Crystal & Case & Functional & Remark & Nuclear quadrupole coupling constant C_Q of ¹⁷O [MHz] \\
\hline
reduced-density amorphous InGaZnO$_4$ (ρ = 5.53 g cm⁻³) & O atom (bonded to 2 In and 2 Zn; 2.67 Å from the defect) at an O vacancy holding two H (charge +2; as one H on metal and a hydroxyl; the missing O was bonded to 2 In, 1 Ga and 1 Zn; nearest metals Ga at 1.7 Å, Zn at 2.0 Å, In at 2.6 Å, In at 2.9 Å and Ga at 3.1 Å) & LAK on r²SCAN geometries & such values missed their lab check; a learned potential made the glass & -1.66 \\